Computed values

When Ti29O14N21 (R-3) is calculated with DFT-r2SCAN, the bulk modulus B0 is 174 GPa.

We ran LDA against the same mixture relaxed again on Mn2WSi (Fm-3m) (compare: mixture) and found that its LDA energy relative to the mixture of competing phases is -89 meV atom⁻¹.

We ran r2SCAN+rVV10 on VSe5 (Cmcm) and found that its V/N is 23.9 A^3/atom.

We ran DFT-r2SCAN on Hf3SiO8 (P-43m) and found that its modulus of rigidity (G) is 99 GPa and its E-modulus is 263 GPa.